Simulation summary

Compound  Case  Functional  Remark  E_onset (O K-edge, σ = 0.25 Mb) [eV]  Normalized first moment of the O K-edge XAS spectrum over 528–548 eV [eV]  Energy position of peak 1 of 3 in the O K-edge X-ray absorption near-edge structure [eV]  O K-edge XAS peak position (peak 2 of 3) [eV]  Energy position of peak 3 of 3 in the O K-edge absorption spectrum [eV]
a-InGaZnO₄ at a low density of 5.24 g/cm³  O atom (neighbours Zn at 1.95 Å (which has 4 O), In at 2.05 Å (5 O), In at 2.07 Å (5 O)), defect-free, quenched sample 1, 1 eV broadening, energy scale calibrated to ZnO's measured peak  LAK with a full core hole on r2SCAN geometries  such values missed their lab check; a learned potential made the glass  531.27  538.10  532.6  535.7  538.9